Compound	Space group	Case	Theory	Remark	Result
Ir5Co3Al8	Amm2	-	DFT (PBE)	doubtful: it includes the strain energy of another functional's geometry	energy of formation -0.77 eV/atom
TaRuN	P4/nmm	(100) facet, 4.5 Å thin film	DFT (PBE)	-	density of states within about 0.2 eV of the Fermi level 0.951 states/eV per atom